Computed values

Formula  Space group  Functional  Result
cubic V15Pt  Pm-3m, no. 221  r2SCAN  Fermi-level density of states 1.28 per eV per atom
monoclinic Pb3GeBr6Cl2  C2/m, no. 12  HSE06  calculated energy band gap 2.86 eV
rhombohedral K2SnSi3O9  R3, no. 146  r2SCAN  E above hull 0.0 meV per atom; cohesive energy 5.66 eV atom⁻¹; ρ_calc 3.19 g/cm³; ΔE_f with SOC -2.686 eV atom⁻¹
monoclinic BiSe2  C2/m, no. 12  r2SCAN+SOC  VB spin splitting 0.00 meV; valence-band spin-splitting strength α_v 0.00 eV Å; conduction band spin-splitting energy 0.00 meV; linear spin-splitting coefficient of the conduction band 0.00 eV Å
trigonal SrPdPuO6  P-31c, no. 163  r2SCAN  electron density-of-states effective mass 24 m₀; effective density of states for electrons at T = 300 K 3e+21 cm⁻³; energy of the next same-spin conduction band above the lowest conduction band 0.00 eV; hole effective mass 44 m₀; density of states effective mass of holes 18 m₀; effective valence band density of states (300 K) 2e+21 cm⁻³
rhombohedral ZrTi6Sn4  R-3m, no. 166  r2SCAN  bulk elastic modulus 108 GPa
cubic Cd2Fe2O7  Fd-3m, no. 227  r2SCAN+U  Cd-site V_zz -18.7 ×10²¹ V/m²; quadrupole asymmetry parameter for cadmium 0.00; Fe-site V_zz 1.17 ×10²¹ V/m²; quadrupole asymmetry parameter for iron 0.00
triclinic AgAl3  P-1, no. 2  r2SCAN  reflectance dip wavelength 550 nm; dip reflectance 76 %